Q: What does PBEsol give for zinc-blende gallium(III) antimonide (under an applied pressure of 0.5 GPa)?
A: The bulk modulus B is 54 GPa.
Measurements on GaSb (F-43m) at ambient pressure find a bulk modulus of 57.92 GPa.